Calculated properties

Calculations on the (110) surface of Ca2PdIn in P4/mmm (5.0 Å film) with DFT-PBEsol yield a surface energy per unit area of 0.66 J/m2.